Simulation summary

Crystal, Symmetry, System, Functional, Result, expt.
Cd₂Zn₃S₄Se, R3m, -, PET-MAD-S 1.6+D3(BJ) (machine-learned potential), ΔEf -0.9 eV/atom, -
Mn2STe, R-3m, on the lattice of Cd2STe, DFT (PBE), D(E) averaged from about 0.2 eV below to about 0.2 eV above EF 0.366 states/eV per atom; average vF 3.067 10⁵ m/s; spin polarization ratio near the Fermi energy -2.32 %; largest local spin magnetic moment μ_spin 4.397 μB, -
PbSnF4, C2221, started as C2221 (form 1), r2SCAN+rVV10, length of lattice vector a 7.029 Å; b 7.121 Å; length of lattice vector c 8.122 Å; density 6.566 g cm⁻³; mean nearest-neighbor separation 2.198 Å; shortest distance between lead and a neighbouring atom 2.311 Å, "PbSnF4 (tetragonal, P4/nmm): density = 6.57 g/cm³ (X-ray density)"
Fe2CoPd, P4/mmm, -, PET-OMat-S (machine-learned potential), lowest zone-center optical phonon frequency (negative if imaginary) 125.5 cm^-1, -
Sn2CS, P63/mmc, -, DFT (PBEsol), ΔEf 0.4 eV/atom, -
SnSi7C8, P3m1, -2% uniaxial strain along [0001], MACE-MPA-0+D3(BJ) (machine-learned potential), strain energy 7.064 meV/atom; longitudinal stress in uniaxial tension (+) or compression (−) -10.50 GPa, -
HfZr₄N₅ (hafnium zirconium nitride), R3̄m, "ε_[0001] = +3%, uniaxial", optB88-vdW, average volume per atom 12 A^3/atom, -
TaW₂MoSe₈ (tantalum tungsten molybdenum selenide), Pmm2, "(010) in-plane biaxial strain of +2%, no out-of-plane cell relaxation", PBE+D3(BJ), strain energy 10.84 meV/atom; mean in-plane stress σ∥ (positive = tensile) 4.201 GPa, -
Sc₃B₅N₈, P3m1, -, DFT (r2SCAN), D(E) averaged from about 0.4 eV below to about 0.4 eV above EF 0.252 states/eV per atom, -
Co, Fm-3m, spins ferromagnetic, DFT (PBE), magnetic moment per atom 1.6 Bohr magnetons per atom, "Co (close-packed cubic, Fm-3m): saturation moment per atom = 1.7 μB"
MoWSe₄ (molybdenum tungsten selenide), P6̄m2, -, DFT-LDA, average volume per atom 20 A^3/atom, -
LaMnGa₂ intermetallic, P4/mmm, -, LAK, magnetic moment per atom 0.9 Bohr magnetons per atom, -